Relaxed structures from a DFT study of a Si vacancy near the interface of SiO2 on relaxed Si0.5Ge0.5(001)

They can include metastable forms and reference structures, such as a clean host or a free molecule. Learned potentials proposed many of the starting structures, and made any amorphous part.

A periodic cell (Ge47H4O72Si88, charge -2), relaxed in r2SCAN:
211
Lattice="11.1006 0 0 0 11.1006 0 0.0499 0.6202 30.3851" pbc="T T T"
O 10.553 5.316 0.036
O 3.335 0.051 0.3
O 10.74 0.811 0.451
Ge 1.723 7.33 0.525
O 5.15 9.229 0.538
Ge 6.578 1.125 0.582
Si 9.692 4.088 0.728
Si 4.751 4.799 0.729
Si 6.703 6.285 0.744
Si 9.911 10.534 0.789
Si 0.202 2.284 1.177
Si 5.82 8.3 1.723
Ge 2.394 0.669 1.821
Ge 5.646 2.941 1.948
Si 2.857 5.681 1.879
Ge 0.121 8.7 1.851
Si 8.196 0.183 2.121
Si 8.386 5.466 2.184
Si 1.378 4.092 2.967
Ge 9.803 1.648 3.237
Ge 4.244 7.136 3.212
Ge 9.783 7.14 3.212
Ge 4.151 1.572 3.289
Si 6.985 9.697 3.293
Si 1.541 9.941 3.29
Si 7.022 4.164 3.511
Ge 0.099 5.586 4.491
Si 2.771 2.993 4.612
Si 2.868 8.517 4.641
Ge 5.554 11.147 4.616
Ge 0.009 0.11 4.653
Ge 5.559 5.651 4.694
Si 8.409 8.448 4.693
Si 8.451 2.874 4.798
Ge 1.449 1.542 6.026
Ge 1.476 7.031 5.963
Ge 7.015 1.436 6.058
Si 4.122 4.301 6.064
Si 9.78 4.342 6.059
Ge 7.022 7.05 6.07
Si 9.743 9.838 6.074
Si 4.17 9.854 6.08
Ge 5.586 2.917 7.41
Ge 0.067 2.959 7.448
Si 2.793 5.665 7.449
Ge 0.068 8.454 7.416
Ge 5.604 8.5 7.449
Si 2.797 11.221 7.442
Si 8.382 5.65 7.461
Si 8.371 11.167 7.474
Ge 4.164 1.527 8.84
Ge 9.733 1.525 8.828
Si 7.003 4.279 8.83
Ge 4.163 7.082 8.827
Ge 9.723 7.078 8.848
Si 1.455 9.841 8.838
Si 1.453 4.308 8.859
Si 7 9.849 8.867
Si 8.372 2.928 10.225
Si 2.818 2.954 10.236
Ge 0.019 5.644 10.245
Ge 5.575 5.656 10.214
Si 2.815 8.486 10.241
Si 8.344 8.49 10.236
Ge 0.044 11.212 10.243
Ge 5.591 11.226 10.251
Si 4.16 4.316 11.629
Si 9.707 4.281 11.64
Ge 1.441 7.051 11.634
Ge 6.972 7.082 11.63
Si 4.179 9.854 11.625
Si 9.695 9.852 11.608
Ge 1.466 1.559 11.65
Ge 7.019 1.554 11.657
Ge 5.61 3.026 13.029
Si 8.328 5.652 12.995
Ge 11.074 8.461 12.973
Si 2.85 11.232 13.003
Si 8.376 11.213 13.035
Ge 0.037 2.972 13.072
Si 2.78 5.622 13.053
Ge 5.548 8.486 13.055
Si 1.393 9.864 14.259
Ge 4.26 1.559 14.396
Ge 9.696 6.993 14.405
Ge 4.075 7.072 14.445
Si 7.025 9.829 14.408
Ge 9.712 1.554 14.452
Si 1.442 4.298 14.537
Si 6.949 4.438 14.476
Si 2.621 8.499 15.722
Si 8.318 3.021 15.775
Si 8.369 8.449 15.788
Ge 0.085 11.2 15.773
Ge 5.716 11.235 15.811
Si 2.811 2.838 15.861
Ge 5.529 5.829 15.938
Ge 0.045 5.728 15.957
Ge 3.749 10.234 16.862
Si 2.013 0.831 16.985
Si 10.179 9.403 16.966
Si 0.824 7.745 17.097
Si 7.137 1.572 17.155
Si 4.217 4.236 17.178
Ge 9.801 4.137 17.315
Si 6.934 7.311 17.31
H 10.787 3.064 17.799
O 8.39 0.964 18.071
O 7.614 6.17 18.247
O 3.294 5.097 18.287
H 3.939 9.843 18.323
Si 5.47 2.635 18.395
O 6.371 8.418 18.41
O 9.773 9.851 18.514
O 1.841 0.748 18.657
O 1.038 7.64 18.756
O 4.363 1.506 18.862
Si 8.776 5.418 19.074
Si 8.893 11.023 19.199
O 0.877 5.143 19.425
Si 2.389 4.607 19.538
Si 2.912 1.549 19.576
O 2.307 3.026 19.589
O 9.824 6.553 19.601
O 6.051 3.242 19.783
Si 0.326 6.621 19.794
O 7.534 10.395 19.823
Si 6.528 9.136 19.858
O 9.803 0.669 20.333
O 8.066 4.77 20.398
O 5.072 9.652 20.388
Si 6.582 4.3 20.862
O 5.539 5.534 20.939
O 2.968 5.091 20.953
O 7.103 8.126 21.006
O 3.111 1.079 21.097
O 0.694 6.961 21.323
O 3.843 7.511 21.254
Si 4.137 5.968 21.608
Si 4.289 9.005 21.664
Si 10.341 11.399 21.825
O 9.955 9.844 22.014
O 2.972 9.818 22.103
O 0.838 11.512 22.092
O 6.616 3.548 22.277
Si 2.437 11.343 22.299
Si 6.841 8.148 22.613
O 9.56 1.205 22.908
Si 0.418 6.684 22.888
O 5.406 8.89 22.857
O 6.813 6.623 23.122
O 10.885 5.23 23.224
O 4.066 5.722 23.204
O 10.36 7.673 23.375
O 7.991 8.919 23.438
Si 9.598 9.067 23.38
O 1.782 6.897 23.723
O 2.938 0.726 23.752
Si 6.3 3.158 23.812
O 4.887 2.42 24.014
O 7.406 2.066 24.222
Si 8.999 1.884 24.269
O 9.682 3.317 24.419
Si 3.092 6.235 24.41
Si 10.005 4.874 24.55
Si 7.069 5.982 24.596
O 6.366 4.525 24.682
O 8.658 5.756 24.707
O 10.141 9.85 24.65
Si 3.877 1.47 24.857
O 2.698 4.993 25.346
O 3.863 7.368 25.26
O 9.29 0.997 25.575
O 2.923 2.423 25.746
O 6.458 7.044 25.664
O 10.887 5.149 25.86
Si 10.142 10.785 25.949
O 4.663 11.566 25.867
Si 5.06 7.586 26.342
O 0.566 11.203 26.255
Si 3.074 3.871 26.453
O 5.063 9.143 26.777
O 4.581 4.104 26.973
O 9.514 9.989 27.204
Si 4.42 10.594 27.178
O 2.816 10.513 27.35
Si 10.619 5.181 27.456
O 4.813 6.656 27.635
O 9.112 5.707 27.741
Si 1.388 11.176 27.66
O 2.176 3.953 27.768
O 10.792 3.682 28.07
O 6.733 4.808 28.074
Si 5.156 5.127 28.09
O 0.564 6.259 28.073
O 1.392 1.552 28.265
Si 1.111 3.095 28.647
O 5.004 11.126 28.594
Si 10.15 9.696 28.676
O 0.605 10.173 28.653
Si 7.979 5.456 28.873
O 10.15 8.141 29.056
O 4.515 4.923 29.548
Si 0.193 7.035 29.471
O 7.416 6.821 29.578
H 7.35 2.234 29.714
O 9.344 10.572 29.753
O 8.549 4.415 29.97
O 1.235 3.366 30.218
H 2.794 8.897 30.287
Si 4.874 11.314 30.256

A periodic cell (Ge47H4O72Si88, charge +1, net moment 1 μB), relaxed in r2SCAN:
211
Lattice="11.1006 0 0 0 11.1006 0 0.0499 0.6202 30.3851" pbc="T T T"
O 1.875 2.057 0.035
H 2.671 8.428 0.001
O 10.514 5.479 0.066
Ge 6.732 1.232 0.415
Ge 1.725 7.31 0.424
O 5.228 9.337 0.401
Si 4.763 4.845 0.657
Si 6.657 6.391 0.65
Si 9.579 4.443 0.903
Si 9.638 9.879 0.937
Si 2.666 0.986 1.058
Si 5.818 8.392 1.612
Ge 5.725 3.01 1.84
Si 2.888 5.757 1.831
O 1.682 11 1.799
Ge 0.07 8.394 1.921
Si 8.22 0.237 2.012
Ge 11.032 2.972 1.99
Si 8.206 5.704 2.261
Ge 4.016 1.75 2.987
Ge 4.226 7.261 3.144
Si 1.289 10.038 3.124
Si 1.428 4.41 3.211
Si 6.919 9.796 3.232
Ge 9.63 1.619 3.402
Ge 9.642 7.173 3.405
Si 6.944 4.249 3.495
Ge 5.396 0.179 4.447
Si 2.801 8.695 4.492
Si 2.769 3.051 4.591
Ge 11.058 0.161 4.694
Ge 0.017 5.728 4.678
Ge 5.483 5.749 4.67
Si 8.3 8.604 4.738
Si 8.305 2.975 4.853
Ge 6.849 1.514 6.025
Ge 1.427 1.616 6.009
Ge 1.44 7.237 5.964
Si 4.107 9.955 5.995
Si 4.081 4.385 6.053
Si 9.714 4.373 6.117
Ge 6.952 7.123 6.067
Si 9.662 9.933 6.118
Si 2.763 0.19 7.42
Ge 5.508 3.007 7.432
Si 2.736 5.774 7.41
Ge 5.526 8.59 7.408
Si 8.261 0.171 7.456
Ge 0.031 3.003 7.462
Si 8.32 5.728 7.469
Ge 11.105 8.564 7.455
Ge 4.107 1.591 8.846
Ge 9.667 1.587 8.823
Si 1.408 4.397 8.838
Si 6.952 4.351 8.837
Ge 4.115 7.157 8.809
Si 1.418 9.933 8.845
Si 6.931 9.917 8.848
Ge 9.678 7.138 8.856
Si 2.767 3.029 10.224
Si 8.328 2.998 10.224
Ge 5.528 5.732 10.209
Ge 11.078 5.704 10.249
Si 2.77 8.55 10.234
Si 8.287 8.555 10.221
Ge 11.093 11.282 10.242
Ge 5.542 11.289 10.252
Ge 1.42 1.627 11.646
Si 9.671 4.333 11.643
Si 4.126 4.373 11.621
Ge 1.412 7.106 11.631
Ge 6.934 7.141 11.632
Si 4.14 9.904 11.625
Si 9.657 9.899 11.595
Ge 6.983 1.611 11.651
Ge 5.577 3.079 13.022
Si 2.755 5.674 13.05
Si 8.292 5.699 12.992
Ge 11.038 8.505 12.964
Si 2.809 11.284 12.997
Si 8.346 11.263 13.02
Ge 11.103 3.025 13.079
Ge 5.51 8.537 13.06
Si 1.365 9.893 14.258
Ge 4.232 1.603 14.387
Ge 9.688 1.583 14.447
Ge 9.676 7.024 14.398
Si 7.005 9.875 14.396
Si 1.425 4.344 14.534
Si 6.927 4.472 14.482
Ge 4.057 7.105 14.458
Si 2.595 8.525 15.73
Si 8.31 3.05 15.775
Si 8.35 8.483 15.765
Ge 0.055 11.219 15.769
Ge 5.697 11.283 15.796
Si 2.79 2.879 15.858
Ge 0.031 5.762 15.954
Ge 5.515 5.856 15.952
Ge 3.741 10.264 16.843
Si 1.993 0.855 16.956
Si 10.167 9.402 16.955
Si 0.815 7.752 17.14
Si 7.14 1.592 17.16
Si 4.215 4.25 17.193
Ge 9.817 4.149 17.304
Si 6.947 7.331 17.309
H 10.816 3.069 17.742
O 8.376 0.932 18.051
O 7.679 6.201 18.212
O 3.326 5.08 18.343
H 3.949 9.876 18.303
Si 5.467 2.638 18.396
O 6.381 8.418 18.415
O 9.732 9.809 18.494
O 1.823 0.748 18.617
O 4.353 1.488 18.779
O 1.02 7.62 18.795
Si 8.799 5.415 19.07
Si 8.879 10.996 19.188
Si 2.923 1.51 19.539
O 0.92 5.12 19.467
O 2.325 2.986 19.615
Si 2.424 4.566 19.592
O 9.849 6.507 19.667
O 5.962 3.238 19.819
O 7.534 10.379 19.848
Si 0.351 6.584 19.858
Si 6.554 9.096 19.884
O 9.841 0.628 20.282
O 8.056 4.717 20.339
O 5.098 9.567 20.447
Si 6.604 4.252 20.884
O 3.177 0.964 21.022
O 3.016 5.001 21.02
O 7.165 8.06 20.992
O 5.589 5.499 21.069
O 3.825 7.436 21.32
O 0.73 6.876 21.402
Si 4.156 5.902 21.687
Si 4.333 8.911 21.727
Si 10.405 11.329 21.752
O 10.047 9.764 21.945
O 0.897 11.457 22.03
O 3.062 9.778 22.208
O 6.749 3.455 22.27
Si 2.494 11.301 22.26
Si 6.943 8.056 22.605
O 9.603 1.102 22.845
O 5.473 8.707 22.892
Si 0.517 6.694 22.994
O 7.084 6.539 23.147
O 4.093 5.657 23.293
Si 9.656 9.046 23.331
O 10.408 7.648 23.424
O 8.051 8.922 23.397
O 11.135 5.244 23.523
O 2.952 0.815 23.684
Si 6.439 3.086 23.806
O 1.893 7.008 23.792
O 4.972 2.455 24.011
O 9.608 3.349 24.132
Si 9.075 1.85 24.167
O 7.468 1.913 24.235
Si 3.143 6.24 24.48
Si 7.293 5.912 24.63
O 10.175 9.885 24.586
O 6.615 4.441 24.688
Si 10.127 4.748 24.688
Si 3.921 1.503 24.778
O 8.874 5.75 24.939
O 3.982 7.319 25.336
O 9.597 1.135 25.521
O 2.652 5.046 25.465
O 3.014 2.444 25.738
O 6.608 6.959 25.672
O 4.67 11.523 25.744
Si 10.3 10.833 25.85
O 10.897 4.519 26.107
O 0.771 11.035 26.18
Si 5.238 7.556 26.322
Si 3.142 3.874 26.468
O 5.291 9.133 26.683
O 4.661 4.196 26.92
Si 4.577 10.544 27.036
O 9.595 10.138 27.144
O 3.004 10.345 27.402
Si 1.557 11.007 27.591
Si 10.748 4.837 27.679
O 5.018 6.719 27.696
O 2.365 3.803 27.887
O 9.238 5.378 27.925
Si 5.214 5.158 28.087
O 0.633 6.073 28.101
O 1.555 1.373 28.223
O 6.758 4.712 28.242
O 5.262 11.162 28.387
Si 10.232 9.665 28.538
O 11.097 3.544 28.645
O 0.691 10.094 28.622
Si 1.471 2.847 28.836
O 10.193 8.087 28.801
Si 8.022 5.372 28.978
Si 0.203 7.019 29.348
O 4.454 4.969 29.507
H 7.581 2.33 29.601
O 7.52 6.821 29.574
O 9.4 10.425 29.734
Si 5.15 11.378 30.002
O 8.528 4.45 30.225
O 3.666 0.828 30.376

A periodic cell (Ge47H4O72Si88, charge -4), relaxed in r2SCAN:
211
Lattice="11.1006 0 0 0 11.1006 0 0.0499 0.6202 30.3851" pbc="T T T"
O 10.445 5.403 0.037
H 2.628 8.33 0.044
O 3.113 11.083 0.336
Ge 6.507 1.085 0.587
Ge 1.691 7.258 0.587
O 4.993 9.217 0.591
O 0.463 11.056 0.603
Si 4.757 4.737 0.736
Si 9.715 4.146 0.803
Si 6.68 6.26 0.76
Si 10.158 10.233 0.871
Si 1.891 0.386 1.478
Ge 0.464 2.657 1.641
Si 5.798 8.309 1.728
Si 2.914 5.68 1.903
Si 8.34 0.172 1.992
Ge 5.523 2.847 1.999
Ge 0.038 8.392 2.032
Si 8.295 5.4 2.251
Ge 3.86 1.419 3.121
Si 1.487 4.252 3.206
Si 7.029 9.744 3.235
Ge 9.763 1.655 3.295
Ge 4.261 7.144 3.25
Si 1.439 9.88 3.28
Ge 9.67 6.994 3.37
Si 6.924 4.081 3.542
Ge 5.485 11.175 4.519
Si 2.85 8.539 4.643
Si 2.799 2.917 4.669
Ge 0.047 5.576 4.663
Ge 5.526 5.623 4.737
Si 8.339 8.45 4.726
Ge 11.062 11.18 4.678
Si 8.374 2.84 4.849
Ge 1.465 7.064 6.016
Ge 6.935 1.397 6.071
Ge 1.411 1.514 6.06
Si 4.1 4.265 6.111
Si 9.729 4.271 6.139
Ge 6.982 7.033 6.112
Si 9.695 9.821 6.105
Si 4.179 9.857 6.065
Si 2.791 11.2 7.446
Ge 0.029 2.908 7.509
Ge 5.569 2.904 7.457
Si 2.768 5.646 7.464
Si 8.358 5.636 7.497
Ge 0.038 8.465 7.461
Ge 5.561 8.488 7.475
Si 8.314 11.15 7.482
Ge 4.135 1.51 8.871
Ge 9.673 1.487 8.869
Si 1.434 4.293 8.879
Si 6.993 4.266 8.87
Ge 4.125 7.06 8.857
Ge 9.702 7.063 8.885
Si 1.451 9.838 8.867
Si 6.972 9.833 8.889
Si 2.797 2.957 10.249
Ge 5.554 5.636 10.232
Si 8.348 2.923 10.252
Ge 11.111 5.629 10.271
Si 2.794 8.479 10.258
Si 8.325 8.485 10.251
Ge 0.029 11.194 10.261
Ge 5.583 11.21 10.267
Ge 1.457 1.544 11.65
Si 4.136 4.304 11.649
Ge 6.966 7.063 11.638
Si 4.158 9.846 11.626
Si 9.681 9.84 11.625
Ge 7.004 1.543 11.684
Si 9.679 4.276 11.655
Ge 1.436 7.044 11.662
Ge 5.609 3.05 13.044
Si 8.316 5.64 12.989
Ge 11.062 8.46 12.983
Si 2.838 11.222 12.968
Si 8.37 11.204 13.03
Ge 0.044 2.983 13.067
Si 2.779 5.605 13.06
Ge 5.549 8.499 13.052
Si 1.397 9.869 14.246
Ge 4.24 1.559 14.391
Ge 9.71 1.557 14.445
Ge 9.679 6.986 14.415
Ge 4.074 7.074 14.445
Si 7.023 9.842 14.415
Si 1.457 4.291 14.544
Si 6.952 4.457 14.501
Si 2.628 8.52 15.706
Si 8.322 3.035 15.763
Si 8.382 8.473 15.778
Ge 0.111 11.213 15.757
Ge 5.737 11.263 15.811
Si 2.821 2.86 15.868
Ge 0.064 5.737 15.935
Ge 5.54 5.841 15.939
Si 10.208 9.41 16.936
Ge 3.765 10.252 16.853
Si 2.033 0.849 16.984
Si 7.165 1.579 17.144
Si 0.841 7.751 17.073
Si 4.238 4.243 17.156
Ge 9.827 4.142 17.278
Si 6.95 7.342 17.29
H 10.803 3.085 17.821
O 8.438 1.018 18.089
Si 5.496 2.653 18.35
O 3.33 5.098 18.306
O 7.637 6.217 18.252
H 3.938 9.841 18.316
O 6.412 8.456 18.416
O 9.811 9.866 18.495
O 1.863 0.771 18.669
O 1.067 7.634 18.744
O 4.394 1.524 18.851
Si 8.809 5.432 19.028
Si 8.955 11.052 19.176
O 0.912 5.14 19.466
Si 2.952 1.56 19.57
Si 2.429 4.612 19.55
O 9.854 6.553 19.602
O 2.346 3.035 19.66
O 6.046 3.264 19.764
Si 0.354 6.626 19.783
Si 6.596 9.176 19.848
O 7.61 10.428 19.843
O 9.891 0.676 20.316
O 8.103 4.77 20.359
O 5.152 9.709 20.409
Si 6.608 4.335 20.801
O 5.596 5.598 20.886
O 3.014 5.119 20.968
O 7.167 8.159 20.999
O 3.178 1.069 21.091
O 3.889 7.553 21.191
O 0.708 6.988 21.322
Si 4.195 6.016 21.559
Si 4.353 9.025 21.646
Si 10.416 11.411 21.803
O 10.027 9.858 22.015
O 3.031 9.816 22.112
O 0.907 11.523 22.113
O 6.616 3.62 22.241
Si 2.509 11.346 22.294
Si 6.909 8.165 22.599
O 9.627 1.222 22.881
Si 0.472 6.719 22.89
O 5.455 8.869 22.855
O 6.92 6.638 23.109
O 4.171 5.817 23.168
O 10.95 5.271 23.267
O 10.431 7.713 23.415
O 8.048 8.951 23.435
Si 9.657 9.101 23.387
O 1.855 6.935 23.699
O 3.034 0.71 23.751
Si 6.334 3.203 23.762
O 4.926 2.467 24
O 7.423 2.076 24.115
Si 9.013 1.913 24.205
O 9.675 3.354 24.361
Si 3.167 6.263 24.37
Si 10.053 4.89 24.572
Si 7.141 6.01 24.59
O 6.448 4.546 24.669
O 10.187 9.905 24.653
Si 3.962 1.474 24.846
O 8.729 5.804 24.754
O 2.777 4.968 25.233
O 3.902 7.361 25.298
O 9.242 1.041 25.534
O 6.506 7.073 25.645
O 2.995 2.41 25.733
O 10.922 5.065 25.905
Si 10.144 10.874 25.929
O 4.784 11.6 25.869
O 0.539 11.386 26.225
Si 3.129 3.884 26.386
Si 5.117 7.596 26.354
O 5.099 9.159 26.789
O 4.624 4.143 26.939
O 2.82 10.558 27.136
O 9.531 10.078 27.19
Si 4.431 10.613 27.152
Si 10.658 5.089 27.506
O 2.18 3.994 27.644
Si 1.435 11.248 27.579
O 4.925 6.666 27.656
O 9.14 5.592 27.786
O 10.861 3.612 28.146
Si 5.196 5.116 28.104
O 0.587 6.191 28.109
O 6.759 4.725 28.152
O 1.529 1.572 28.289
O 0.704 10.142 28.496
Si 10.248 9.709 28.608
O 4.85 11.115 28.64
Si 1.252 3.136 28.686
Si 8.023 5.36 28.941
O 10.216 8.144 28.927
O 4.501 4.921 29.536
Si 0.199 7.029 29.458
H 7.096 2.219 29.632
O 7.466 6.739 29.624
O 9.531 10.547 29.771
O 8.614 4.323 30.045
O 1.518 3.5 30.188
Si 4.709 11.3 30.314

A periodic cell (Ge47H4O72Si88, charge -3, net moment 1 μB), relaxed in r2SCAN:
211
Lattice="11.1006 0 0 0 11.1006 0 0.0499 0.6202 30.3851" pbc="T T T"
O 10.447 5.409 0.035
H 2.632 8.333 0.038
O 3.116 11.085 0.338
Ge 6.511 1.086 0.582
Ge 1.692 7.259 0.571
O 4.994 9.221 0.595
O 0.46 11.056 0.604
Si 4.761 4.738 0.733
Si 9.717 4.15 0.795
Si 6.684 6.261 0.754
Si 10.155 10.23 0.866
Si 1.89 0.383 1.47
Ge 0.483 2.664 1.613
Si 5.804 8.312 1.724
Si 2.917 5.687 1.894
Si 8.343 0.175 1.987
Ge 5.531 2.849 1.994
Ge 0.046 8.392 2.023
Si 8.301 5.402 2.247
Ge 3.871 1.419 3.118
Si 1.496 4.253 3.194
Ge 4.264 7.149 3.243
Si 7.035 9.747 3.229
Ge 9.771 1.661 3.281
Si 1.443 9.88 3.275
Ge 9.678 6.998 3.36
Si 6.93 4.082 3.537
Ge 5.496 11.179 4.515
Ge 0.054 5.576 4.649
Si 2.857 8.542 4.637
Si 2.809 2.922 4.661
Ge 5.532 5.628 4.727
Si 8.349 8.454 4.718
Ge 11.066 11.185 4.666
Si 8.384 2.841 4.841
Ge 1.418 1.516 6.046
Ge 1.471 7.062 6.005
Ge 6.946 1.401 6.066
Si 4.111 4.271 6.104
Si 9.739 4.274 6.129
Ge 6.989 7.037 6.1
Si 9.705 9.825 6.097
Si 4.189 9.86 6.059
Ge 5.575 2.903 7.45
Si 2.797 11.204 7.44
Ge 0.041 2.909 7.499
Si 8.364 5.64 7.49
Si 2.776 5.653 7.463
Ge 0.045 8.463 7.451
Ge 5.572 8.489 7.468
Si 8.326 11.152 7.483
Ge 4.142 1.514 8.863
Ge 9.692 1.49 8.863
Si 1.436 4.295 8.875
Si 6.994 4.268 8.862
Ge 4.139 7.066 8.851
Ge 9.71 7.066 8.875
Si 1.454 9.839 8.858
Si 6.979 9.833 8.885
Si 8.357 2.921 10.249
Si 2.803 2.953 10.249
Ge 5.562 5.644 10.232
Ge 11.112 5.632 10.267
Si 2.801 8.479 10.257
Si 8.331 8.483 10.251
Ge 0.036 11.196 10.261
Ge 5.583 11.215 10.265
Si 4.146 4.307 11.646
Ge 6.969 7.069 11.642
Si 4.166 9.848 11.632
Si 9.688 9.841 11.624
Ge 1.46 1.549 11.657
Ge 7.008 1.545 11.679
Si 9.691 4.275 11.656
Ge 1.438 7.044 11.656
Ge 5.61 3.039 13.043
Si 8.323 5.644 12.997
Ge 11.07 8.458 12.985
Si 2.846 11.226 12.99
Si 8.375 11.207 13.036
Ge 0.042 2.977 13.075
Si 2.781 5.611 13.061
Ge 5.55 8.492 13.057
Si 1.398 9.866 14.256
Ge 4.253 1.558 14.4
Ge 9.69 6.986 14.414
Ge 4.077 7.073 14.448
Si 7.027 9.834 14.413
Ge 9.714 1.554 14.452
Si 1.453 4.292 14.544
Si 6.953 4.449 14.495
Si 2.631 8.512 15.714
Si 8.327 3.03 15.77
Si 8.381 8.462 15.782
Ge 0.106 11.207 15.769
Ge 5.734 11.248 15.814
Si 2.82 2.851 15.869
Ge 0.062 5.732 15.947
Ge 5.539 5.84 15.943
Si 10.202 9.404 16.948
Ge 3.763 10.243 16.862
Si 2.03 0.841 16.991
Si 7.16 1.575 17.148
Si 0.842 7.747 17.085
Si 4.232 4.242 17.166
Ge 9.823 4.141 17.297
Si 6.952 7.332 17.302
H 10.806 3.076 17.811
O 8.428 0.993 18.076
O 7.638 6.197 18.247
O 3.319 5.094 18.303
H 3.945 9.84 18.323
Si 5.494 2.65 18.366
O 6.41 8.445 18.417
O 9.802 9.856 18.502
O 1.864 0.765 18.67
O 1.067 7.64 18.75
O 4.389 1.525 18.859
Si 8.808 5.433 19.049
Si 8.943 11.042 19.183
O 0.907 5.148 19.461
Si 2.945 1.56 19.579
O 2.332 3.034 19.641
Si 2.421 4.612 19.555
O 9.853 6.563 19.597
O 6.066 3.272 19.759
Si 0.353 6.632 19.794
O 7.593 10.422 19.837
Si 6.584 9.166 19.855
O 9.879 0.675 20.311
O 8.103 4.781 20.378
O 5.137 9.694 20.403
Si 6.607 4.339 20.817
O 5.586 5.595 20.885
O 3.012 5.111 20.968
O 7.161 8.151 21.002
O 3.168 1.077 21.098
O 3.877 7.546 21.204
O 0.709 6.992 21.327
Si 4.188 6.01 21.57
Si 4.342 9.021 21.652
Si 10.404 11.411 21.804
O 10.01 9.859 22.01
O 3.024 9.82 22.11
O 0.897 11.521 22.105
O 6.602 3.614 22.247
Si 2.498 11.347 22.301
Si 6.902 8.161 22.605
O 9.616 1.225 22.875
Si 0.474 6.727 22.899
O 5.45 8.87 22.854
O 6.906 6.633 23.112
O 4.164 5.801 23.176
O 10.95 5.279 23.269
O 10.438 7.726 23.419
O 8.044 8.944 23.437
Si 9.651 9.107 23.388
O 1.86 6.939 23.701
O 3.02 0.714 23.756
Si 6.327 3.198 23.773
O 4.912 2.474 24.009
O 7.408 2.059 24.114
Si 9.001 1.918 24.2
O 9.64 3.371 24.33
Si 3.165 6.26 24.38
Si 10.044 4.895 24.567
Si 7.141 6.011 24.596
O 10.177 9.924 24.647
O 6.46 4.54 24.676
O 8.732 5.825 24.755
Si 3.95 1.477 24.853
O 2.764 4.972 25.246
O 3.905 7.359 25.3
O 9.254 1.064 25.535
O 2.982 2.411 25.741
O 6.506 7.072 25.651
O 10.914 5.04 25.904
Si 10.144 10.887 25.927
O 4.774 11.601 25.871
O 0.542 11.386 26.227
Si 3.121 3.885 26.393
Si 5.118 7.596 26.359
O 5.099 9.16 26.793
O 4.619 4.145 26.939
O 2.819 10.553 27.15
O 9.526 10.09 27.187
Si 4.428 10.612 27.153
Si 10.653 5.081 27.503
Si 1.433 11.247 27.584
O 2.181 3.993 27.661
O 4.923 6.667 27.662
O 9.136 5.588 27.783
Si 5.192 5.116 28.103
O 0.582 6.187 28.1
O 10.857 3.61 28.157
O 6.754 4.722 28.157
O 1.525 1.568 28.301
O 0.697 10.143 28.501
Si 10.24 9.711 28.601
O 4.853 11.116 28.642
Si 1.248 3.132 28.69
Si 8.02 5.358 28.937
O 10.21 8.144 28.917
Si 0.193 7.031 29.443
O 4.497 4.92 29.538
H 7.105 2.223 29.632
O 7.468 6.74 29.622
O 9.524 10.541 29.772
O 8.612 4.326 30.047
O 1.51 3.497 30.197
Si 4.711 11.301 30.31
